Simulation summary

| formula | system | method | remark | E_rel vs. AbA Ba stacking [meV per unit cell] | interlayer distance between facing atomic planes [Å] | potential step (top vacuum minus bottom vacuum) [mV] |
|---|---|---|---|---|---|---|
| BP on WSSe in AbA Ac stacking, WSSe ordered S-W-Se from the bottom | sites lettered from the bottom, anions in capitals, strained to a common lattice | DFT-LDA | not checked against measurements | 26.23 | 3.752 | 751.6 |